{"compound": "ZnTe", "space_group": "F-43m", "system": "(111) ISF, under 2% compressive biaxial strain in the plane", "method": "PBEsol on r²SCAN geometries", "step in an electron's potential energy across the fault (going towards the cation face) [eV]": -0.029}
{"compound": "AlN", "space_group": "P63mc", "system": "I2 stacking fault on (0001)", "method": "PBEsol on r²SCAN geometries", "step in an electron's potential energy across the fault (going towards the cation face) [eV]": -0.547}
{"compound": "SiC", "space_group": "P63mc", "system": "double Shockley stacking fault (6,2) on (0001), 4H polytype, Zhdanov numbers counted towards the Si face", "method": "PBEsol on r²SCAN geometries", "step in an electron's potential energy across the fault (going towards the cation face) [eV]": -0.250}
{"compound": "BN", "space_group": "P63mc", "system": "extrinsic stacking fault on (0001)", "method": "PBEsol on r²SCAN geometries", "step in an electron's potential energy across the fault (going towards the cation face) [eV]": -0.124}
{"compound": "InAs", "space_group": "F-43m", "system": "coherent twin boundary with (111) as the twin plane, a rotation twin, under 3% compressive strain along the plane's normal, counting the work against that constant stress", "method": "LDA on r²SCAN geometries", "step in an electron's potential energy across the fault (going towards the cation face) [eV]": 0.012}
{"compound": "AlAs", "space_group": "F-43m", "system": "(111) ISF, under 3% compressive strain along the plane's normal, counting the work against that constant stress", "method": "PBEsol on r²SCAN geometries", "step in an electron's potential energy across the fault (going towards the cation face) [eV]": 0.067}
{"compound": "BAs", "space_group": "F-43m", "system": "coherent twin boundary with (111) as the twin plane, a rotation twin", "method": "HSE06 on r²SCAN geometries", "step in an electron's potential energy across the fault (going towards the cation face) [eV]": -0.031}
{"compound": "CdS", "space_group": "F-43m", "system": "intrinsic stacking fault on (111)", "method": "HSE06 on r²SCAN geometries", "step in an electron's potential energy across the fault (going towards the cation face) [eV]": 0.079}
{"compound": "ZnS", "space_group": "F-43m", "system": "intrinsic stacking fault on (111)", "method": "PBEsol on r²SCAN geometries", "step in an electron's potential energy across the fault (going towards the cation face) [eV]": 0.016}
{"compound": "GaAs", "space_group": "F-43m", "system": "intrinsic stacking fault on (111)", "method": "LDA on r²SCAN geometries", "step in an electron's potential energy across the fault (going towards the cation face) [eV]": -0.008}
{"compound": "InP", "space_group": "P63mc", "system": "(0001) intrinsic stacking fault with ...ABABCBCB... stacking", "method": "LDA on r²SCAN geometries", "step in an electron's potential energy across the fault (going towards the cation face) [eV]": -0.009}
{"compound": "GaSb", "space_group": "F-43m", "system": "coherent twin boundary with (111) as the twin plane, a rotation twin, under 3% tensile strain along the plane's normal, counting the work against that constant stress", "method": "HSE06 on r²SCAN geometries", "step in an electron's potential energy across the fault (going towards the cation face) [eV]": -0.009}